DFT results

Crystal	Space group	Case	Theory	Remark	Result
CsHBr2	I4/mcm	-	SCAN	-	E_form -1.28 eV atom⁻¹
VCr3MgS8	R3m	Pb-for-Cr substitution, 1 in 6	hybrid DFT (HSE06)	-	theoretical widest gap in the density of states around EF 0.262 eV; theoretical ε(lowest unoccupied) − ε(highest occupied) 0.262 eV; total spin magnetic moment of the cell 16 Bohr magnetons; highest spin moment of any atom 3.058 Bohr magnetons
Pu3Ga	Pm-3m	(111) surface, 5.1 Å film	PBEsol+SOC	not the ground state	surface energy σ 1.35 J/m2
Sn2Y3Ge2	Cmcm	-	PET-MAD-S 1.6 (machine-learned potential)	-	mean atomic volume 24.7 Å^3/atom
NiNbBaAs2	I-4m2	-	DFT-PBEsol	-	DOS near EF (about ±0.4 eV) 0.733 states/eV per atom
AlInCu2Ni2Ti2	P-4m2	W-for-Ti substitution (14-fold site), 1 in 8	PET-MAD-S 1.6 (machine-learned potential)	-	substitutional energy 2.35 eV
Ni6In2C	P4/mmm	N substituting for C, 1 in 4	DFT-PBEsol	-	substitutional energy -0.21 eV
Sc2FePt	P4/mmm	(110) surface, 9.0 Å film	PBEsol+SOC	doubtful: it includes the strain energy of another functional's geometry	surface energy σ 1.82 J/m2